{"compound": "IrH(PF3)3* → Ir(PF3)3* + H* on Ir(111)", "method": "optB88-vdW//rev-vdW-DF2", "remark": "this method puts whole depositions too far uphill", "reaction energy for separately adsorbed reactants and products [eV]": -0.28}
{"compound": "amorphous Si3N4 with 4.3 F and 4.3 NH per nm²", "system": "reaction RuO4 → RuO3* + O* (with further changes of bonds, opening one of the surface's Si-N bonds), 1.16 nm² cell", "method": "ωB97M-V//r²SCAN+rVV10", "remark": "not checked against measurements; its edge-sharing tetrahedra may be unusually reactive; one patch of a glass that a learned potential made; the slab has a lower form", "reaction energy from the separated reactants to the adsorbed products [eV]": -2.62}
{"compound": "surface reaction SiClF2(ads) → SiClF(ads) + F(ads) on C49-TiSi2(021) with Si termination (lattice parameters a < c < b)", "method": "RPBE//rev-vdW-DF2", "remark": "not checked against measurements", "reaction energy for separately adsorbed reactants and products [eV]": 0.10}
{"compound": "CH3CHCH2(ads) → CH3CHCH(ads) + H(ads) on Al-terminated γ-TiAl(110)", "method": "optB88-vdW//rev-vdW-DF2", "remark": "not checked against measurements", "reaction energy for separately adsorbed reactants and products [eV]": -0.49}